AlIn$_{2}$LiF$_{6}$ (Fm$\bar{3}$m)
functional: DFT (r2SCAN)
net magnetic moment μ: 0.00 μ_B/atom